compound, symmetry, system, theory, remark, result
GaP, -, B-on-P substitution, r²SCAN, this charge state isn't settled, "shortest B–Ga bond length, q = 0 2.07 angstrom; displacement of B from the lattice site in charge state 0 0.04 angstrom"
gas-phase dissociation AlCl2(NC4H8)⁺ → AlCl2 + NC4H8⁺ (rearranged), -, ligand: pyrrolidino, ωB97M-V//ωB97X-D3(BJ), not checked against measurements, D(0 K) 1.11 eV
"GeH4 on the bare In2O3(111) surface, bixbyite structure", -, molecularly adsorbed at 0.56 per nm², r²SCAN+rVV10, "not checked against measurements; at best metastable, as a reacted form is lower in r2SCAN+rVV10", adsorption energy E_ads (negative = exothermic) -0.47 eV
electron-impact fragmentation of C2F5CH2OH gas into a rearranged CF3CF2CH2O⁺ cation and the atomic anion H⁻, -, "parent molecule: 2,2,3,3,3-pentafluoro-1-propanol", r²SCAN-D4//ωB97X-D3(BJ), not checked against measurements, thermochemical onset at 0 K 11.50 eV
amorphous Ga-Zn oxide (Ga:Zn = 2:1), -, "O atom (neighbours Ga at 1.85 Å (which has 4 O), Zn at 1.94 Å (4 O), Zn at 2.09 Å (4 O), Zn at 2.14 Å (2 O); 2.93 Å from the defect) at an O vacancy (charge 0; the missing O was bonded to 1 Ga and 2 Zn; nearest metals Zn at 1.3 Å, Ga at 1.8 Å, Zn at 2.8 Å, Ga at 3.0 Å and Zn at 3.1 Å)", r²SCAN, not checked against measurements; a learned potential made the glass; includes a lasting rearrangement of the glass; with the core hole its sign may differ, initial-state contribution to the O 1s binding energy shift from the average over O atoms in the defect-free film 0.36 eV; initial-state O 1s core-level binding energy shift relative to the same atom in the defect-free structure 0.64 eV
hydrogenated amorphous silicon carbonitride (SiCN:H) with 39% H (modelled as Si36N22C28H54), -, "reaction Si-C + CH3OH → Si-OCH3 + H-C of one molecule with one Si-C bond, at one 1.87 Å bond picked as typical, with the attacked Si bonded to 1 N and 3 C, and the leaving C to 2 H and 2 Si at angles of 105°, 113° and 117° to the bond", rev-vdW-DF2 on r²SCAN+rVV10 geometries, not checked against measurements; the glass is a bond-switching model, energy of the pre-reaction complex relative to the gas-phase molecule and the bare glass -0.49 eV
amorphous HfO2 with 6.7 OH per 100 Å² of surface, -, "reaction C2H2N3* + H* → triazole at a full inhibitor layer of 1,2,4-triazole (bound by triazole + OH* → C2H2N3* + H2O; 4.2 per nm²), surface cell area 1.19 nm²", ωB97M-V//r²SCAN+rVV10, r2SCAN+rVV10 missed its lab check on layers' densities and losses; one patch of a glass that a learned potential made; other bonds change too, "barrier height 1.42 eV; reaction energy with products adsorbed 0.40 eV; reaction energy ΔE, products fully separated 2.17 eV; ΔE_des (gaseous product) 1.77 eV"
"Ru(0001) slab, initially bare, with N surface coverage of 5.3 atoms per square nanometre", -, "reaction 1/2 N2(g) → N(surface), 0.76 nm² supercell", r²SCAN+rVV10, this method missed its lab check, average reaction energy from zero to this coverage -1.05 eV; average ΔE of reaction over the coverage range from 4.0 per nm² to the present coverage -0.48 eV
GaAs, -, "Hf-on-Ga substitution, q = +1, defect density 1×10²⁰ cm⁻³, without phonon-carrier scattering", r²SCAN + T-matrix and Boltzmann transport, this method missed its lab check on dopants that give free carriers; the defect's scattering is probably a little low, lattice thermal conductivity κL at room temperature for a boundary mean free path of 20 nm 5.34 W/m·K; lattice thermal conductivity κL at room temperature for a boundary mean free path of 100 nm 9.86 W/m·K; lattice thermal conductivity κL at room temperature for a boundary mean free path of 1000 nm 15.7 W/m·K
monoclinic Ga2O3, -, "defect pair of a N-on-O substitution and a Ti-on-Ga substitution, most stable configuration of each charge state", HSE, the pair may not be bound; not checked against measurements, trap level Et − Ev (0/+) 1.76 eV; pressure derivative of the (+1/0) level position above the valence-band maximum -6 meV/GPa; pressure derivative of the (+1/0) level depth below the conduction-band minimum 53 meV/GPa
A-type La2O3, -, "Ti in an interstitial position, dopant-favourable growth limit, μ_Ti − μ_Ti(elemental) = -0.03 eV", r²SCAN with HSE06 band edges, a lower state may be missing; an unsure finite-size correction; not checked against measurements, formation energy in the +4 charge state with the Fermi level at the valence band maximum -10.95 eV; formation energy (EF = Eg/2) -0.38 eV
GeF2⁻ formation by electron attachment to gas-phase GeF2Br with loss of a neutral bromine atom, -, -, B2GP-PLYP-D3(BJ)//ωB97X-D3(BJ), not checked against measurements, thermochemical onset at 0 K 0.36 eV
neutral V atom interacting with a neutral Re atom in vacuum, -, "lowest state found, referenced to the free atoms", scalar-relativistic Hartree-Fock, "not checked against measurements; lacks spin-orbit coupling, which matters here", potential energy of interaction with the atoms 1 Å apart 130.7 eV; potential energy of interaction with the atoms 1.1 Å apart 78.98 eV; potential energy of interaction with the atoms 1.2 Å apart 48.06 eV; potential energy of interaction with the atoms 1.3 Å apart 29.67 eV; potential energy of interaction with the atoms 1.4 Å apart 19.04 eV; potential energy of interaction with the atoms 1.5 Å apart 12.80 eV
ordered Hf0.5Zr0.5O2, No. 7, "Co-on-Hf substitution, total magnetic moment 3 μB for q = -2 and 2 μB for q = -3", HISS, "a lower electronic state was found; such barriers missed their lab check, and real ones can be far lower", "classical barrier to electron trapping by the defect in charge state -2, from configuration-coordinate curves 0.19 eV; Marcus electron-capture barrier, q = -2 0.19 eV"
[Ga(C3H4N2)(H2O)5]³⁺(aq), -, "octahedral, singlet, ligand bound by 1 ring N, protonated at ring N; ligand, in any protonation state: pyrazole", B3LYP-D4/C-PCM with no outer waters, -, largest harmonic wavenumber 3787 cm-1
gas-phase reaction Ta(vinyl)Cl4 → TaHCl4 + C2H2, -, -, ωB97M(2)//PBE0-D3(BJ), not checked against measurements, reaction enthalpy ΔHr at T = 298 K 170.5 kJ/mol
gaseous MoF2(NH2)⁺, -, "triplet, cation of: amidodifluoromolybdenum", r²SCAN-D4//ωB97X-D3(BJ), "the singlet is spin-contaminated, so the true gap is probably about twice this", electronic energy difference (singlet minus triplet) 0.25 eV
AlH2(iPr-amd) adsorbed on Co(0001), -, "iPr-amd: N,N'-diisopropylacetamidinate", rev-vdW-DF2, -, largest Al-H bond length inside the adsorbate 1.86 angstrom
gas-phase ion-pair formation e⁻ + Hthd → (CH3)3CCCHC(O)C(CH3)3⁺ + OH⁻ + e⁻, -, "parent molecule: 2,2,6,6-tetramethyl-3,5-heptanedione (enol)", r²SCAN-D4//ωB97X-D3(BJ), not checked against measurements, thermochemical onset at 0 K 10.26 eV
Ni2Si, Pnma, Si vacancy, r²SCAN + dilute-defect thermodynamics, this method missed its lab check on diffusion in compounds, "apparent defect formation energy at 300 °C, stoichiometric composition 0.97 eV; effective defect formation energy E_f,eff from the local Arrhenius slope of concentration at 300 °C, off-stoichiometric with 0.2 at.% excess Ni 0.39 eV; effective defect formation energy E_f,eff from the local Arrhenius slope of concentration at 300 °C, off-stoichiometric with 0.2 at.% excess Si 2.71 eV"
Mo, No. 229, "complex of two titanium atoms replacing two molybdenum atoms, 108-site supercell, 5.24 Å apart, on lattice sites 5.23 Å apart, sharing no host neighbours", RPBE on rescaled r²SCAN geometries, the same calculation in r2SCAN missed its lab check on indium's pairs in Cu and Ag, pair binding energy (positive when binding is favorable) -0.019 eV
bare TiN(100) versus amorphous Si3N4 with 4.3 NH2 and 4.3 NH per nm², -, "initial uptake of bis(cyclopentadienyl)ruthenium after the inhibitor ethanol (100 Pa; a full layer wherever it stays), precursor at 10 Pa", transition-state theory on r²SCAN+rVV10 (no better than guessing on published processes), "this method missed its lab check on sticking probabilities; first steps on ideal surfaces, not a film's selectivity; one patch of a glass that a learned potential made; the slab has a lower form; this approach missed its lab check on selectivity; uptake on Si3N4 is rough; uptake on TiN(100) may be too low", log10 of the uptake rate on TiN(100) over that on Si3N4 at 150 °C -8.0; log10 of the uptake rate on TiN(100) over that on Si3N4 at 250 °C -6.3; log10 of the uptake rate on TiN(100) over that on Si3N4 at 350 °C -5.1
amorphous Al2O3 on amorphous InGa3Zn2O8, -, "O atom (bonded to 1 Ga at 1.90 Å, 2 Zn at 1.97 Å and 1 In at 2.20 Å; 5.8 Å into the amorphous InGa3Zn2O8 from the interface) in a stack", HSE06 ΔSCF, atoms' shifts narrowly missed their lab check; one small model of the interface, O 1s chemical shift from the average binding energy in the bulk-like region of the amorphous InGa3Zn2O8 -0.16 eV
Ta2Si, No. 140, Si interstitial, r²SCAN, this method missed its lab check on diffusion in compounds; a lower path may exist, "basal-plane migration energy 2.30 eV; activation enthalpy of diffusion perpendicular to c, ΔHf + ΔHm, at stoichiometry and 300 °C 7.63 eV"
Si0.5Ge0.5(100)-(2×1):H (one H bonded to each dimer atom), -, "band of the antisymmetric C-H stretch of CH3 bonded to N (the higher in wavenumber of 2 such; 3 modes per cell) at the reacting site after the step Si-H* + Hf(NMe2)4 → Si-Hf(NMe2)3* + HNMe2, 1.2 nm² surface cell", r²SCAN+rVV10, one random arrangement of the alloy; the product may have lower forms, intensity-weighted ⟨ν̃_harm⟩ 3082 cm-1; anharmonic vibrational frequency in the Morse approximation 2951 cm-1; harmonic wavenumber with deuterium substituted for hydrogen 2281 cm-1
non-crystalline SiO2 carrying 4.1 Si-CH3 moieties per nm², -, "etch step (*O)3Si(CH3) + HF(g) + H2O(g) → (*O)2SiF(CH3) + *OH + H2O(g) (HF breaking the Si-O back bond, with H2O as the proton's relay), reacting Si initially has nearest neighbors O at 1.61, 1.64 and 1.66 Å and C at 1.84 Å and loses its bond to the one at 1.66 Å, 1.45 nm² cell", HSE06-D3(BJ)//r²SCAN+rVV10, may include the release of crowding strain; one patch of a glass that a learned potential made; one site of one small amorphous model, "calculated thin-slab band gap including surface states after the reaction step and removal of any gaseous product 6.67 eV; highest occupied energy level of the slab relative to vacuum after the reaction step and removal of any gaseous product -7.76 eV; lowest unoccupied orbital energy ε_LUMO of the slab relative to E_vac (post-step, any volatile product removed) -1.10 eV"
reaction Cu(cod)* → Cu* + cod* on Cu(111), -, "cod: 1,5-cyclooctadiene", r²SCAN+rVV10//rev-vdW-DF2, this method puts whole depositions too far uphill, reaction energy for separately adsorbed reactants and products 0.98 eV
gas-phase ligand exchange Mo(CH2CHCH2)Cp(CO)2 + Si2H6 → MoHCp(CO)2 + CH2CHCH2SiH2SiH3, -, -, PW6B95-D3(BJ)//ωB97X-D3(BJ), not checked against measurements, enthalpy change of the reaction at 298 K 150.4 kJ/mol
amorphous In-Ga-Zn-O (In:Ga:Zn = 5:1:6), -, "Zn atom (bonded to 4 O; 3.85 Å from the defect) at an O vacancy holding one H (charge +1; as H on metal; the missing O was bonded to 1 In, 1 Ga and 1 Zn; nearest metals Ga at 1.8 Å, In at 2.0 Å, Zn at 2.8 Å, In at 3.4 Å and Zn at 3.7 Å)", LAK on r²SCAN geometries, "such values missed their lab check; a learned potential made the glass; the sign means little, as η is near 1", ⁶⁷Zn quadrupole coupling C_Q (eQV_zz/h) 14.6 MHz
amorphous indium zinc oxide with an atomic In:Zn ratio of 1:3, -, "In atom (bonded to 5 O; 3.80 Å from the defect) at an O vacancy holding one H (charge -1; as H on metal; the missing O was bonded to 1 In and 3 Zn; nearest metals Zn at 1.5 Å, Zn at 2.0 Å, Zn at 2.1 Å, In at 2.1 Å and In at 3.5 Å)", HSE06 on r²SCAN geometries, "such values missed their lab check, which had only other elements; a learned potential made the glass; it may ionize in a larger cell; metals trap two of the electrons, and in HSE06 such forms are almost never as stable as charge +1", quadrupole coupling constant C_Q of ¹¹⁵In 241 MHz
amorphous In-Ga-Zn oxide (In:Ga:Zn = 2:1:1), -, "O atom (bonded to 3 In and 1 Ga at 1.91 to 2.36 Å), defect-free, quenched sample 3", r²SCAN with semicore states, such values missed their lab check; a learned potential made the glass, C_Q(¹⁷O) 3.20 MHz
one Co atom on free-standing pristine hexagonal bilayer SiO2, -, -, r²SCAN+rVV10, not checked against measurements, "ΔE‡ for passage through the sheet, relative to the landing site 0.00 eV; trans-sheet penetration energy barrier measured from the deepest adsorption or binding site 0.08 eV"